Sn₂Ge₇Si₃ (space group #156) (strained +3% in shear between [11̄00] and [112̄0]) was studied in r2SCAN+SOC, where its theoretical bandgap energy equals 0.0 eV.

RbHgScF₆ (space group #149) (ε_[112̄0] = +1.2%, uniaxial) was studied in r²SCAN, where its ΔE vs. the undeformed cell equals 0.209 meV per atom and its stress along the uniaxial loading direction (positive for tension) equals 0.300 GPa.

Within r2SCAN+rVV10, NbRu2Al (space group Fm-3m) (+0.5% uniaxial strain along [111]) is found to have a density of states within about 0.2 eV of the Fermi energy of 0.046 states/eV per atom, a ΔE vs. the undeformed cell of 0.324 meV per atom and a stress along the uniaxial loading direction (positive for tension) of 1.648 GPa.

Ge₃Si₇ (space group #119) was studied in r²SCAN, where its theoretical Eg (direct) equals 0.600 eV.